Simulation summary

Calculations on RbAuH$_{2}$I$_{4}$ (I222) with DFT-r2SCAN yield an E$_{f}$ of -0.5 eV per atom.
With DFT (LDA), we obtain for PbWF$_{6}$ (Fm$\bar{3}$m) an E$_{f}$ of -2.5 eV per atom.
Calculations on NaLiMgCl$_{4}$ (P2/m) with PBEsol+D3(BJ) (remark: doubtful: it includes the strain energy of another functional's geometry) yield an E$_{f}$ of -2.0 eV per atom.
Calculations on Bi$_{2}$PS (R$\bar{3}$m) with DFT-r2SCAN yield an E$_{f}$ of 0.0 eV per atom.
Calculations on InGa$_{4}$N$_{4}$Sb (R3m) with DFT-r2SCAN yield an E$_{f}$ of -0.4 eV per atom.
Calculations on MgPtPdSn (Pmmm) with optB88-vdW (remark: doubtful: it includes the strain energy of another functional's geometry) yield an E$_{f}$ of -0.4 eV per atom.
With DFT-PBEsol, we obtain for ordered BaAl$_{0.5}$Ga$_{1.5}$Te$_{4}$ (P$\bar{4}$2m) an E$_{f}$ of -0.8 eV per atom.
Calculations on La$_{2}$Co$_{2}$PbSi (P4mm) with DFT-HSE06 yield an E$_{f}$ of -0.6 eV per atom.